We ran HSE on gallium on the hafnium site near the interface of a-HfO2 on a-InGa3Zn2O8 (at a depth of 0.8 Å in amorphous HfO2 from interface 2, 6-fold coordinated by O) (remark: one site in one model; a metastable level; this method missed its lab check) and found that its vertical trap level ET − EV(a-InGa3Zn2O8) for charge 0 → -1 is 2.26 eV, its lattice relaxation energy following the vertical 0 → -1 transition is 1.51 eV and its configuration coordinate displacement ΔQ for the 0/-1 transition is 4.6 amu^½ Å.

When iron on the gallium site near the interface of a-Al2O3 on a-InGa3Zn2O8 (at a depth of 0.4 Å in amorphous InGa3Zn2O8 from interface 1, 4-fold coordinated by O) is calculated with HSE (remark: one site in one model; one charge is only metastable; the glass itself may hold the carrier; includes rebonding), the vertical trap level ET − EV(a-InGa3Zn2O8) for charge -1 → 0 is 1.81 eV, the lattice relaxation energy following the vertical -1 → 0 transition is 1.44 eV and the configuration coordinate displacement ΔQ for the 0/-1 transition is 4.8 amu^½ Å.